At the r²SCAN+rVV10 level, a NiAgIn3(11-20) slab (P3m1, No. 156) (4.6 Å slab) shows a work function of 4.26 eV.
According to PBE, a slab cut parallel to the (001) plane of YSb (yttrium antimonide) (thickness ~9 Å, Lu replacing the outermost Y atoms) has a work function of 4.00 eV.